DFT results

We ran PBE0-D3(BJ) on the gas-phase reaction AlMe2I → AlMeI + Me and found that its Al-C distance to the leaving ligand in the reactant is 1.942 Å, its total Wiberg-Mayer bond order to the leaving ligand is 0.84, its relaxed force constant of the bond that breaks is 236 N/m, its Bader charge on the leaving ligand in the reactant is -0.73 e and its electronic dissociation energy to unrelaxed fragments is 376 kJ/mol.

We ran PBE0-D3(BJ) on the gas-phase reaction AlMe2Cl → AlMeCl + Me and found that its Al-C distance to the leaving ligand in the reactant is 1.941 Å, its total Wiberg-Mayer bond order to the leaving ligand is 0.83, its relaxed force constant of the bond that breaks is 238 N/m, its Bader charge on the leaving ligand in the reactant is -0.74 e and its electronic dissociation energy to unrelaxed fragments is 383 kJ/mol.

We ran PBE0-D3(BJ) on the gas-phase reaction AlMe2(OiPr) → AlMe(OiPr) + Me and found that its Al-C distance to the leaving ligand in the reactant is 1.952 Å, its total Wiberg-Mayer bond order to the leaving ligand is 0.81, its relaxed force constant of the bond that breaks is 229 N/m, its Bader charge on the leaving ligand in the reactant is -0.76 e and its electronic dissociation energy to unrelaxed fragments is 384 kJ/mol.

When the gas-phase reaction AlMe2(CH2SiMe3) → AlMe2 + CH2SiMe3 is calculated with PBE0-D3(BJ), the Al-C distance to the leaving ligand in the reactant is 1.951 Å, the total Wiberg-Mayer bond order to the leaving ligand is 0.81, the relaxed force constant of the bond that breaks is 222 N/m, the Bader charge on the leaving ligand in the reactant is -0.77 e and the electronic dissociation energy to unrelaxed fragments is 392 kJ/mol.